DFT results

Calculations on Cl4 Cs1 K2 Tl1 (space group No. 10) with DFT-HSE06 yield a theoretical band gap of 5.10 eV.
Calculations on Ag1 Al1 Zr2 (space group No. 123) with PET-OMAD-S (machine-learned potential) (remark: without LO-TO splitting) yield a highest zone-center phonon frequency of 320 cm⁻¹.
Calculations on Cu1 Lu1 Y2 (space group No. 123) with vdW-DF2 yield a volume of 27.0 Å³ per atom.
With DFT-PBEsol, we obtain for Mo5 Sc1 (space group No. 12) (under 6 GPa pressure) (remark: without LO-TO splitting) a highest zone-center phonon frequency of 306 cm⁻¹.
Calculations on IST (space group No. 71) (under 2 GPa pressure) with optB88-vdW yield a density of states within about 0.2 eV of the Fermi level of 0.300 states/eV per atom.
Calculations on Ag1 Pd1 Sc4 (space group No. 65) with DFT-HSE06 yield a theoretical band gap of 0.00 eV.
Calculations on Cu2 Ge1 Mg1 O4 (space group No. 82) with MACE-MPA-0 (machine-learned potential) (remark: without LO-TO splitting) yield a highest zone-center phonon frequency of 648 cm⁻¹.
With HSE06+D3(BJ), we obtain for Al2AsPSe8 (space group C2) a mean electron effective mass of 0.55 electron masses.
With BEEF-vdW, we obtain for I2 O2 Pb2 Zn1 (space group No. 12) a volume of 26.5 Å³ per atom.
Calculations on Be3Hg2ZnTe6 (space group P3m1) with MS0 yield a theoretical band gap of 0.50 eV.
Calculations on Ge3 Pb1 Si2 Sn4 (space group No. 160) with DFT-HSE06 yield a formation energy of 0.18 eV per atom.
Calculations on scandium monosilicide (space group No. 63) (in the unit cell of YSi) with DFT-r2SCAN yield a mean distance to the nearest neighbour of 2.746 Å and a mean distance from the Sc site to its 7 nearest neighbours of 3.001 Å.